crystal & system & method & total net spin on carbon atoms [electrons] & total net spin on fluorine atoms [electrons] & total net spin on silicon atoms [electrons] & total net spin on vanadium atoms [electrons] \\
\hline
4H-SiC & pair made of F replacing C and vanadium replacing Si, 4H polytype, charge state +3, spin-1/2, kk configuration with the C and Si sites both quasi-cubic, near-C1 symmetry & DD-PBE0 on HSE06 geometries & 0.02 & 0.00 & 0.04 & 0.93 \\